Calculated properties

G0W0@ωB97X-D3(BJ)//ωB97X-D3(BJ) gives gaseous Hf(NEtMe)2 (name: bis(ethylmethylamido)hafnium) (remark: not checked against measurements) a binding energy of occupied level 1 (counted from the highest, with levels of like energy grouped) of 6.0 eV, a binding energy of occupied level 2 (counted from the highest, with levels of like energy grouped) of 8.3 eV, a binding energy of occupied level 3 (counted from the highest, with levels of like energy grouped) of 8.7 eV, a binding energy of occupied level 4 (counted from the highest, with levels of like energy grouped) of 10.9 eV, a binding energy of occupied level 5 (counted from the highest, with levels of like energy grouped) of 11.4 eV and a binding energy of occupied level 6 (counted from the highest, with levels of like energy grouped) of 12.3 eV.
G0W0@ωB97X-D3(BJ)//ωB97X-D3(BJ) gives gaseous Hf(EtCp)(NMe2)3 (name: tris(dimethylamido)(ethylcyclopentadienyl)hafnium) (remark: not checked against measurements) a binding energy of occupied level 1 (counted from the highest, with levels of like energy grouped) of 7.3 eV, a binding energy of occupied level 2 (counted from the highest, with levels of like energy grouped) of 7.9 eV, a binding energy of occupied level 3 (counted from the highest, with levels of like energy grouped) of 8.0 eV, a binding energy of occupied level 4 (counted from the highest, with levels of like energy grouped) of 8.8 eV, a binding energy of occupied level 5 (counted from the highest, with levels of like energy grouped) of 10.8 eV and a binding energy of occupied level 6 (counted from the highest, with levels of like energy grouped) of 10.9 eV.
G0W0@ωB97X-D3(BJ)//ωB97X-D3(BJ) gives gaseous SiCl2(thf) (name: dichloro(tetrahydrofuran)silicon) a binding energy of occupied level 1 (counted from the highest, with levels of like energy grouped) of 8.5 eV, a binding energy of occupied level 2 (counted from the highest, with levels of like energy grouped) of 10.7 eV, a binding energy of occupied level 3 (counted from the highest, with levels of like energy grouped) of 11.1 eV, a binding energy of occupied level 4 (counted from the highest, with levels of like energy grouped) of 11.4 eV, a binding energy of occupied level 5 (counted from the highest, with levels of like energy grouped) of 11.9 eV and a binding energy of occupied level 6 (counted from the highest, with levels of like energy grouped) of 11.9 eV.
G0W0@ωB97X-D3(BJ)//ωB97X-D3(BJ) gives gaseous AsHEt (name: ethylhydridoarsenic) (remark: not checked against measurements) a binding energy of occupied level 1 (counted from the highest, with levels of like energy grouped) of 8.6 eV, a binding energy of occupied level 2 (counted from the highest, with levels of like energy grouped) of 9.9 eV, a binding energy of occupied level 3 (counted from the highest, with levels of like energy grouped) of 10.2 eV, a binding energy of occupied level 4 (counted from the highest, with levels of like energy grouped) of 11.6 eV, a binding energy of occupied level 5 (counted from the highest, with levels of like energy grouped) of 13.0 eV and a binding energy of occupied level 6 (counted from the highest, with levels of like energy grouped) of 13.4 eV.
G0W0@ωB97X-D3(BJ)//ωB97X-D3(BJ) gives gaseous TaPhF4 (name: tetrafluoro(phenyl)tantalum) (remark: not checked against measurements) a binding energy of occupied level 1 (counted from the highest, with levels of like energy grouped) of 9.8 eV, a binding energy of occupied level 2 (counted from the highest, with levels of like energy grouped) of 11.3 eV, a binding energy of occupied level 3 (counted from the highest, with levels of like energy grouped) of 12.7 eV, a binding energy of occupied level 4 (counted from the highest, with levels of like energy grouped) of 13.1 eV, a binding energy of occupied level 5 (counted from the highest, with levels of like energy grouped) of 14.0 eV and a binding energy of occupied level 6 (counted from the highest, with levels of like energy grouped) of 14.5 eV.
G0W0@ωB97X-D3(BJ)//ωB97X-D3(BJ) gives gaseous Mg(OEt)2 (name: diethoxomagnesium) a binding energy of occupied level 1 (counted from the highest, with levels of like energy grouped) of 9.8 eV.
G0W0@ωB97X-D3(BJ)//ωB97X-D3(BJ) gives gaseous AgCl(PMe3) (name: chloro(trimethylphosphine)silver) (remark: not checked against measurements) a binding energy of occupied level 1 (counted from the highest, with levels of like energy grouped) of 9.1 eV, a binding energy of occupied level 2 (counted from the highest, with levels of like energy grouped) of 9.4 eV, a binding energy of occupied level 3 (counted from the highest, with levels of like energy grouped) of 10.1 eV, a binding energy of occupied level 4 (counted from the highest, with levels of like energy grouped) of 11.9 eV, a binding energy of occupied level 5 (counted from the highest, with levels of like energy grouped) of 12.0 eV and a binding energy of occupied level 6 (counted from the highest, with levels of like energy grouped) of 13.2 eV.
G0W0@ωB97X-D3(BJ)//ωB97X-D3(BJ) predicts that gaseous SnMe3(dmae) (name: (2-dimethylaminoethoxo)trimethyltin) has a binding energy of occupied level 1 (counted from the highest, with levels of like energy grouped) of 8.7 eV.
G0W0@ωB97X-D3(BJ)//ωB97X-D3(BJ) gives gaseous ZnEt(SH) (name: ethyl(sulfanyl)zinc) a binding energy of occupied level 1 (counted from the highest, with levels of like energy grouped) of 9.5 eV.
G0W0@ωB97X-D3(BJ)//ωB97X-D3(BJ) predicts that gaseous Ta(OH) (name: hydroxotantalum) (remark: not checked against measurements) has a binding energy of occupied level 1 (counted from the highest, with levels of like energy grouped) of 6.6 eV, a binding energy of occupied level 2 (counted from the highest, with levels of like energy grouped) of 6.9 eV, a binding energy of occupied level 3 (counted from the highest, with levels of like energy grouped) of 7.9 eV, a binding energy of occupied level 4 (counted from the highest, with levels of like energy grouped) of 13.4 eV, a binding energy of occupied level 5 (counted from the highest, with levels of like energy grouped) of 18.4 eV and a binding energy of occupied level 6 (counted from the highest, with levels of like energy grouped) of 31.3 eV.
G0W0@ωB97X-D3(BJ)//ωB97X-D3(BJ) gives gaseous FeBr(CO)3 (name: bromotricarbonyliron) (remark: not checked against measurements; a ground state's spin is unsure) a binding energy of occupied level 1 (counted from the highest, with levels of like energy grouped) of 8.5 eV, a binding energy of occupied level 2 (counted from the highest, with levels of like energy grouped) of 8.7 eV, a binding energy of occupied level 3 (counted from the highest, with levels of like energy grouped) of 8.8 eV, a binding energy of occupied level 4 (counted from the highest, with levels of like energy grouped) of 9.1 eV, a binding energy of occupied level 5 (counted from the highest, with levels of like energy grouped) of 9.2 eV and a binding energy of occupied level 6 (counted from the highest, with levels of like energy grouped) of 9.4 eV.
G0W0@ωB97X-D3(BJ)//ωB97X-D3(BJ) predicts that gaseous ZnClI (name: chloroiodozinc) has a binding energy of occupied level 1 (counted from the highest, with levels of like energy grouped) of 10.3 eV.